{"formula": "amorphous In-Zn oxide (In:Zn = 1:3)", "case": "Zn atom (bonded to 5 O and 1 H; to 5 O without the defect; 2.07 Å from the defect) at an O vacancy holding one H (charge -1; as H on metal; the missing O was bonded to 1 In and 3 Zn; nearest metals Zn at 1.3 Å, In at 2.0 Å, Zn at 2.1 Å, Zn at 2.3 Å and Zn at 3.1 Å)", "xc": "HSE06 on r2SCAN geometries", "remark": "such values missed their lab check; a learned potential made the glass; it may ionize in a larger cell; metals trap two of the electrons, and in HSE06 such forms are almost never as stable as charge +1", "electric quadrupole interaction constant C_Q(⁶⁷Zn) [MHz]": 15.7}
{"formula": "sinoite (N₂OSi₂)", "case": "defect pair of substitutional F on the O site and substitutional B on the Si site, charge -1, spin 1/2, about C1 symmetry, nucleus: Si with 1 F at 1.69 Å and 3 N at 1.79 to 1.91 Å, with the most spin", "xc": "PBEsol on HSE06 geometries", "remark": "this charge is never the stable one; the isotropic part lacks core polarization", "A_iso(²⁹Si) [MHz]": -954, "²⁹Si anisotropic HFCC A_aniso (A∥ = A_iso + 2A_aniso) [MHz]": -40.0}
{"formula": "amorphous In-Ga-O with In:Ga = 3:1", "case": "O atom (bonded to 4 In; 3.98 Å from the defect) (the lower in coupling of 2 such) at interstitial H (charge +1; as a hydroxyl; nearest metals In at 2.6 Å, In at 2.6 Å, In at 2.6 Å, In at 2.8 Å and In at 3.2 Å)", "xc": "HSE06 on r2SCAN geometries", "remark": "such values missed their lab check; a learned potential made the glass; includes a lasting rearrangement of the glass", "oxygen-17 quadrupolar coupling C_Q [MHz]": -2.45}
{"formula": "diffusion of the pair of substitutional Cl and a vacancy on Si sites along the coincidence interface of tetragonal WSi2(110) with Ti-terminated TiN(111)", "case": "coincidence-site match of 4:9 surface cells, θ = 0.2°, TiN strain 1.2%, 0.4%", "xc": "RPBE", "remark": "the same calculation in r2SCAN missed its lab check; an idealized interface", "activation energy for migration along [-111] [eV]": 3.64, "activation energy for in-plane migration normal to [-111] [eV]": 3.64, "lowest-direction migration energy relative to bulk [eV]": 2.28, "migration barrier in the easiest direction minus the bulk's, plus the segregation energy [eV]": 0.07}